| Formula | Symmetry | Theory | Heat of formation [eV per atom] |
|---|---|---|---|
| rhombohedral TaW₆ intermetallic | R-3 | PET-OMat-S (machine-learned potential) | -0.05 |
| tetragonal MgBePb₂P₄ (magnesium beryllium lead phosphide) | I-4 | DFT (PBEsol) | -0.03 |